Mo Σ3(111) GB + V_Mo (loose site) / r²SCAN (our DFT code, on a learned potential's structure, mesh ang: 28, transmission mesh ang: 130) / specific resistance AR 0.753 fΩ m²
Σ = 11 (332) boundary in tungsten with Si replacing the host atom at its most spacious site plus interstitials B at position 2 and C at position 3 / r²SCAN / excess volume 1.22 Å / specific resistance AR 2.078 fΩ m²
B-doped a-Ti0.50Si0.50/Si contact (sample 5, dopant on Si site 1 in plane 5, with 4 Si neighbors) / HSE06 with spin–orbit coupling / bulk-to-site segregation energy -0.83 eV / electron SBH shift 0.980 eV
oxygen chemisorbed on a one-atom-thick iridium overlayer on the (111) face of rhodium / r²SCAN (our DFT code, four layers) / adsorption energy ΔE_O at θ = 1/4 ML -1.74 eV
B for Ge in plane 1 (site 3, with 1 Ti, 2 Ge and 1 Si as neighbours) at a contact of amorphous Ti0.33(Si,Ge)0.67 on Si0.5Ge0.5, sample 2 / HSE06 with spin–orbit coupling / bulk-to-site segregation energy 0.33 eV / electron SBH shift -0.200 eV
sodium migration step along an O-Si⁴⁺-O unit with 116° and 148° Si-O-Si bridges in the amorphous SiO2 network (structure D, around site 18) / r²SCAN (VASP, relaxed, force limit: 0.015) / formation energy referenced to the atom in crystalline Si -2.07 eV
sample 8 of the Si/amorphous Ti0.50Si0.50 junction with Si replaced by Se at site 13 of the film (neighbour shell of 6 Ti and 1 Si) / r²SCAN (VASP, relaxed) / bulk-to-site segregation energy -2.03 eV / electron SBH shift 0.034 eV / change in volume relative to the undoped structure 3.34 Å3
Σ5(310) boundary in copper with C in interstice 1, O in interstice 3 and another C replacing the loosely packed host atom / r²SCAN (our DFT code, on a learned potential's structure) / specific resistance AR 3.496 fΩ m²
Ga_Ge at the a-Ti0.50(Si,Ge)0.50/Si0.5Ge0.5 interface (wide sample 3, plane 1, site 7, neighbors: 3 Ti, 2 Ge, 1 Si) / r²SCAN / change in volume relative to the undoped structure -0.549 Å3 / residual energy following removal of the dopant impurity -6e-05 eV / magnitude of the volume change remaining once the dopant is removed 0.10 Å3
a (11-24) grain boundary in Ru, second form / r²SCAN / γ_GB 2.081 J m⁻² / excess volume 0.269 Å / specific resistance AR 0.73 fΩ m²
B hopping along Si²⁺-O-Si³⁺ at a Si(001)/SiO2 interface, model B (across 24: Si-O-Si 152°) with charge +1 / PET-MAD (a learned potential) / migration energy barrier 0.77 eV
sample 7 of the Si/amorphous Ti0.50Si0.50 junction with Si replaced by Sn at site 1 of the film (neighbour shell of 3 Ti and 2 Si) / r²SCAN / change in volume relative to the undoped structure 5.74 Å3 / residual energy following removal of the dopant impurity 0.0014 eV / magnitude of the volume change remaining once the dopant is removed 0.38 Å3
sample 3 of the contact of amorphous Ti0.33(Si,Ge)0.67 on Si0.5Ge0.5 with Ge replaced by As at plane 2, site 3 (1 Ge and 3 Si neighbours) / r²SCAN (VASP, relaxed) / bulk-to-site segregation energy -0.67 eV / electron SBH shift -0.579 eV / change in volume relative to the undoped structure -1.82 Å3
H hopping along Si¹⁺-O-Si⁴⁺ at a Si(110)/SiO2 interface, model D (across 16: Si-O-Si 140°) / HSE / formation energy referenced to the atom in crystalline Si -0.09 eV / ΔE of the hop 0.230 eV / migration energy barrier 1.00 eV
Rh Σ13(134) GB + O_i (site 2) / r²SCAN (our DFT code, on a learned potential's structure, mesh ang: 32) / segregation energy per defect -1.23 eV
a Σ17(530) grain boundary in Cu with S for its tight atom / r²SCAN (VASP, on a learned potential's structure, coarse mesh) / segregation energy per defect -1.24 eV / γ_GB 0.42 J m⁻²
reaction in which SiHF inserts into the bond between H3Si and OH / ωB97M-V (Psi4) / precursor complex binding energy 52.52 kJ/mol
Σ3(110) twist grain boundary in Mo with O substituted at the loose site / r²SCAN / segregation energy per defect -0.9 eV / γ_GB 0.0100 J m⁻² / excess volume 0.689 Å
Li migration along O-Si⁴⁺-O at the Si(001)/SiO2 interface under -1.5% strain (model B, around site 28, Si-O-Si angles 153° and 134°) / HSE06 (VASP, on a learned potential's structure, mesh: 2, repeats: 2x1x1) / formation energy referenced to the atom in crystalline Si -0.75 eV
Ru (10-13) GB with C_i (site 1) + O_Ru (tight site) / r²SCAN / segregation energy per defect -0.95 eV / γ_GB -0.57 J m⁻² / excess volume 0.916 Å / specific resistance AR 0.634 fΩ m²
reaction in which GeH(OH) inserts into the bond between H3C and SiH3 / CCSD(T) at the basis limit / ΔE‡_ins 124.08 kJ/mol / reaction energy ΔE -89.76 kJ/mol / singlet–triplet gap of the inserting species 193.75 kJ/mol
silicon moving by the Si(0)-Si(2+)-O route at the boundary of SiO2 with (110)-oriented silicon (entry 25 of model D, Si-Si length 2.35 Å, Si-O-Si angle 134 deg) at a strain of -0.1% / r²SCAN (VASP, relaxed, arrangements: 6, force limit: 0.025) / formation energy referenced to the atom in crystalline Si 3.71 eV
oxygen on W(110) at -3% strain / RPA (VASP) / adsorption energy ΔE_O at θ = 1/4 ML -4.18 eV
O-doped Ru (10-12) GB (interstitial site 1) / LDA (CP2K, on a learned potential's structure, grid ry: 600, mesh ang: 28, transmission mesh ang: 130) / specific resistance AR 0.73 fΩ m²
a Σ3 twist (110) grain boundary in Cu / LDA (CP2K, on a learned potential's structure, mesh ang: 28, transmission mesh ang: 130) / specific resistance AR 0.122 fΩ m²
Σ19(331) CSL boundary in Cu with O solute in interstitial void 1 / r²SCAN (our DFT code, on a learned potential's structure) / specific resistance AR 0.771 fΩ m²
variant 2 of the Ru (31-40) GB with C replacing the host atom at the large-volume site / r²SCAN (our DFT code, on a learned potential's structure, mesh ang: 28, transmission mesh ang: 130) / specific resistance AR 1.010 fΩ m²
S-doped a-Pt0.50Si0.50/Si contact (sample 4, dopant on Si site 2 in plane 2, with 4 Si neighbors) / HSE06 with spin–orbit coupling / bulk-to-site segregation energy -1.68 eV / electron SBH shift -0.778 eV
oxygen on Tc(0001) at -1% strain / the mean of r²SCAN and BEEF-vdW / adsorption energy ΔE_O at θ = 1/4 ML -3.54 eV / change in work function at a coverage of 1/4 monolayer 0.37 eV / energy change on swapping the surface and subsurface layers under oxygen 0.00 eV atom⁻¹
P-doped a-Ni0.50Ge0.50/Ge contact (sample 3, dopant on Ge site 1 in plane 2, with 4 Ge neighbors) / a tunnelling model on HSE06 with spin–orbit coupling / log base 10 of the area-specific contact resistance in Ω cm² -9.36
S for Ge in the film (site 3, with 4 Ti and 2 Si as neighbours) at a contact of amorphous Ti0.33(Si,Ge)0.67 on Si0.5Ge0.5, sample 3 / r²SCAN / change in volume relative to the undoped structure -1.37 Å3 / residual energy following removal of the dopant impurity 0.00068 eV / magnitude of the volume change remaining once the dopant is removed 0.14 Å3
O* on strained Co(0001) (ε = -4.5%) / HSE06 (VASP) / adsorption energy ΔE_O at θ = 1/4 ML -2.86 eV / O adsorption energy (θ = 1/4 → 1/2 ML) -0.33 eV / change in work function at a coverage of 1/4 monolayer 0.38 eV